Computed values

Compound; Space group; System; Theory; Result
Sc4Sb3Te; Cmmm; -; r²SCAN, intrinsic part, bands filled at 300 K; "spin Hall conductivity in r2SCAN with the spin along its own flow 9 ħ/e S/cm; spin Hall conductivity in r2SCAN -10 ħ/e S/cm"
PbBAsO5; P31; -; HSE06; magnetic moment 0.0 μB per atom
AgIn2PSe2; I-4m2; -; r2SCAN; "electron-phonon coupling λ with 0.1 holes per atom in r2SCAN 0.29; logarithmic mean energy of the phonons that couple with 0.1 holes per atom in r2SCAN 8.8 meV; superconducting temperature by anisotropic theory with 0.1 holes per atom in r2SCAN 0.0 K; superconducting temperature with 0.1 holes per atom in r2SCAN 0.0 K"
HfSnO4; P2/c; temperature: 300, mass of: O, mass: 64.0; Boltzmann equation in r²SCAN, with O's mass set to 64; "mean lattice thermal conductivity at 300 K by the Boltzmann equation in r2SCAN, with one element's mass changed 9.40 W/(m K); lattice thermal conductivity in its best direction at 300 K by the Boltzmann equation in r2SCAN, with one element's mass changed 10.35 W/(m K); lattice thermal conductivity in its worst direction at 300 K by the Boltzmann equation in r2SCAN, with one element's mass changed 8.48 W/(m K); ratio of the best direction's lattice thermal conductivity to the worst's at 300 K by the Boltzmann equation in r2SCAN, with one element's mass changed 1.22; mean lattice thermal conductivity with one isotope of each element at 300 K by the Boltzmann equation in r2SCAN, with one element's mass changed 9.45 W/(m K); mean width of the phonons, as a share of their frequency, at 300 K by the Boltzmann equation in r2SCAN, with one element's mass changed 0.98 %"